DFT results

Crystal	Space group	Case	Method	Remark	Result
AlN	-	substitutional Cl on the N site, charge +2, no free-carrier scattering, 1e20 defects/cm³	r²SCAN + T-matrix and Boltzmann transport	this method missed its lab check on dopants that give free carriers	mean phonon-defect scattering rate from the mass change alone (2 THz) 0.074 ns⁻¹; mean phonon-defect scattering rate from the mass change alone (3 THz) 0.41 ns⁻¹; mean phonon-defect scattering rate from the mass change alone (4 THz) 1.5 ns⁻¹; mean phonon-defect scattering rate from the mass change alone (6 THz) 13 ns⁻¹; mean phonon-defect scattering rate from the mass change alone (8 THz) 30 ns⁻¹; mean phonon-defect scattering rate from the mass change alone (12 THz) 20 ns⁻¹
β-Si3N4	-	substitutional Li on the Si site, charge -3, no free-carrier scattering, 1e20 defects/cm³	PBEsol (partly with r²SCAN force constants) + T-matrix and Boltzmann transport	the same calculation in r2SCAN missed its lab check on dopants that give free carriers; this method makes the pure crystal's conductivity far too high	mean phonon-defect scattering rate from the mass change alone (2 THz) 0.083 ns⁻¹; mean phonon-defect scattering rate from the mass change alone (3 THz) 0.49 ns⁻¹; mean phonon-defect scattering rate from the mass change alone (4 THz) 1.1 ns⁻¹; mean phonon-defect scattering rate from the mass change alone (6 THz) 6.3 ns⁻¹; mean phonon-defect scattering rate from the mass change alone (8 THz) 21 ns⁻¹; mean phonon-defect scattering rate from the mass change alone (12 THz) 33 ns⁻¹
Si	-	As substitutional, charge +1, no free-carrier scattering, 1e20 defects/cm³	HSE06 (partly with r²SCAN force constants) + T-matrix and Boltzmann transport	the same calculation in r2SCAN missed its lab check on dopants that give free carriers	mean phonon-defect scattering rate from the mass change alone (1 THz) 0.079 ns⁻¹; mean phonon-defect scattering rate from the mass change alone (1.5 THz) 0.48 ns⁻¹; mean phonon-defect scattering rate from the mass change alone (2 THz) 2.0 ns⁻¹; mean phonon-defect scattering rate from the mass change alone (3 THz) 42 ns⁻¹; mean phonon-defect scattering rate from the mass change alone (4 THz) 83 ns⁻¹; mean phonon-defect scattering rate from the mass change alone (6 THz) 40 ns⁻¹
3C-SiC	F-43m	Cu on Si's site, neutral, 3 unpaired electrons, 1e20 defects/cm³	PBEsol (partly with r²SCAN force constants) + T-matrix and Boltzmann transport	the same calculation in r2SCAN missed its lab check; leaves out scattering by the defect's spin or reorientation; from a small supercell, whose images affect the defect strongly	mean phonon-defect scattering rate from the mass change alone (2 THz) 0.14 ns⁻¹; mean phonon-defect scattering rate from the mass change alone (3 THz) 0.86 ns⁻¹; mean phonon-defect scattering rate from the mass change alone (4 THz) 3.9 ns⁻¹; mean phonon-defect scattering rate from the mass change alone (6 THz) 66 ns⁻¹; mean phonon-defect scattering rate from the mass change alone (8 THz) 95 ns⁻¹; mean phonon-defect scattering rate from the mass change alone (12 THz) 44 ns⁻¹
β-Ga2O3	C2/m	Cu on Ga's site, octahedral Ga site, neutral, 2 unpaired electrons, 1e20 defects/cm³	PBEsol (partly with r²SCAN force constants) + T-matrix and Boltzmann transport	the same calculation in r2SCAN missed its lab check; leaves out scattering by the defect's spin or reorientation	mean phonon-defect scattering rate from the mass change alone (1.5 THz) 0.0039 ns⁻¹; mean phonon-defect scattering rate from the mass change alone (2 THz) 0.015 ns⁻¹; mean phonon-defect scattering rate from the mass change alone (3 THz) 0.074 ns⁻¹; mean phonon-defect scattering rate from the mass change alone (4 THz) 0.60 ns⁻¹; mean phonon-defect scattering rate from the mass change alone (6 THz) 0.60 ns⁻¹
InP	-	substitutional N on the P site, neutral, 1e20 defects/cm³	PBEsol (partly with r²SCAN force constants) + T-matrix and Boltzmann transport	the same calculation in r2SCAN missed its lab check	mean phonon-defect scattering rate from the mass change alone (0.5 THz) 0.0013 ns⁻¹; mean phonon-defect scattering rate from the mass change alone (1 THz) 0.026 ns⁻¹; mean phonon-defect scattering rate from the mass change alone (1.5 THz) 0.27 ns⁻¹; mean phonon-defect scattering rate from the mass change alone (2 THz) 1.1 ns⁻¹; mean phonon-defect scattering rate from the mass change alone (3 THz) 0.15 ns⁻¹
Ge	-	Zn substitutional, charge -2, no free-carrier scattering, 1e20 defects/cm³	r²SCAN + T-matrix and Boltzmann transport	this method missed its lab check on dopants that give free carriers	mean phonon-defect scattering rate from the mass change alone (0.5 THz) 0.00011 ns⁻¹; mean phonon-defect scattering rate from the mass change alone (1 THz) 0.0019 ns⁻¹; mean phonon-defect scattering rate from the mass change alone (1.5 THz) 0.013 ns⁻¹; mean phonon-defect scattering rate from the mass change alone (2 THz) 0.11 ns⁻¹; mean phonon-defect scattering rate from the mass change alone (3 THz) 0.36 ns⁻¹; mean phonon-defect scattering rate from the mass change alone (4 THz) 0.18 ns⁻¹
MgO	Fm-3m	C on Mg's site, charge +2, C relaxed off the site, no free-carrier scattering, 1e20 defects/cm³	HSE06 (partly with r²SCAN force constants) + T-matrix and Boltzmann transport	the same calculation in r2SCAN missed its lab check on dopants that give free carriers	mean phonon-defect scattering rate from the mass change alone (2 THz) 0.023 ns⁻¹; mean phonon-defect scattering rate from the mass change alone (3 THz) 0.12 ns⁻¹; mean phonon-defect scattering rate from the mass change alone (4 THz) 0.37 ns⁻¹; mean phonon-defect scattering rate from the mass change alone (6 THz) 2.0 ns⁻¹; mean phonon-defect scattering rate from the mass change alone (8 THz) 8.5 ns⁻¹; mean phonon-defect scattering rate from the mass change alone (12 THz) 14 ns⁻¹